Simulation summary

We ran HSE06 on r2SCAN geometries on a Ga atom (bonded to 4 O; 3.44 Å from the defect) at an O vacancy holding one H (charge -1; as H on metal; the missing O was bonded to 4 In; nearest metals In at 1.8 Å, In at 2.1 Å, In at 2.5 Å, In at 2.5 Å and Ga at 3.4 Å) in amorphous multicomponent oxide with In, Ga and Zn cations in a mole ratio of 4:1:1 (remark: such values missed their lab check; a learned potential made the glass; it may ionize in a larger cell; metals trap two of the electrons, and in HSE06 such forms are almost never as stable as charge +1) and found that its ⁷¹Ga NMR quadrupolar coupling parameter C_Q is 11.1 MHz.
When Re migration by the vacancy mechanism in ScAl (Pm-3m) (starting from Re on Sc's site and a vacancy of Sc, whose lowest pair has Re moved to Al's site) is calculated with r²SCAN, the Bader atomic charge of rhenium in the transition-state configuration is -3.56 e, the μ(Re) at the transition state is 0 Bohr magnetons, the defect relaxation volume in the saddle-point configuration is -15.7 Å3, the minimum Re-Al distance at the transition state is 2.64 Å and the minimum Re-Sc distance at the transition state is 2.83 Å.
When the C_Si–C_Si pair in 3C-carborundum (F4̄3m, #216) (3C polytype, charge +1, Cs symmetry, local vibrational mode: the 4th highest of 5, in a phonon gap) is calculated with r²SCAN (remark: its lab check passed, but had no case like this), the harmonic vibrational frequency is 689 cm⁻¹ and the wavenumber ν̃ in the harmonic approximation with both defect C atoms labelled with C-13 instead of C-12 is 685 cm⁻¹.
When the etch step (*O)2(*S)SiF + HF(g) + NH3(g) → (*O)2SiF2 + *SH + NH3(g) (HF breaking the Si-S back bond, with NH3 as the proton's relay; S in place of one of the site's O neighbours) on α-cristobalite SiO₂(101) surface with 4.9 single silanols/nm² (A_cell = 1.63 nm²) is calculated with r2SCAN+rVV10, the post-reaction outward dipole of the simulation cell minus that of the pre-reaction surface (any gas-phase product excluded) is 0.04 e Å.
When octafluorocyclobutane adsorbed on fluorinated monoclinic ZrO2(-111), with 18.0 F per nm² (coverage 0.75 per nm², intact) is calculated with rev-vdW-DF2//r2SCAN+rVV10 (remark: not checked against measurements; the surface is metastable, as it has a lower form), the adsorption energy (negative if bound) is -0.30 eV.
We ran RPBE//r2SCAN+rVV10 on the etch step SF6(g) → 2 F (each on 1 In) + SF4 (near the surface, with no covalent bond to it) (SF6 breaking its S-F bond) on bare (110) facet of InP (1.47 nm² slab cell) (remark: not checked against measurements; its electronic state is in doubt) and found that its E(product) − E(separated reactants) is -0.69 eV.
We ran rev-vdW-DF2 on NH₂NH adsorbed on a (321) molybdenum surface already carrying 1.8 acetylacetonate groups per square nanometer (1.67 nm² cell, acac: acetylacetonate) (remark: this method missed its lab check on clean surfaces; the layer has a lower arrangement that the search missed; the clean surface's cell may differ in width) and found that its shift in adsorption energy vs. the clean surface (positive if weaker) is 0.16 eV.
We ran HSE on the Na_Mg–Li_Mg pair in MgO (magnesium monoxide) (lowest-energy configuration for each charge state) (remark: the supercell may bias an open shell's anisotropy; not checked against measurements) and found that its change in defect formation energy at -1.5% volumetric strain under hydrostatic deformation, charge state 0 is 97 meV, its change in defect formation energy at +1.5% volumetric strain under hydrostatic deformation, charge state 0 is -102 meV, its formation energy shift for q = 0 under -2% in-plane biaxial strain on (001), energetically preferred orientation is 160 meV, its formation energy shift for q = 0 under +2% in-plane biaxial strain on (001), energetically preferred orientation is -202 meV, its ΔE_form (-1% strain, uniaxial stress ∥ [110], q = 0, most stable orientation) is -1 meV and its ΔE_form (+1% strain, uniaxial stress ∥ [110], q = 0, most stable orientation) is -93 meV.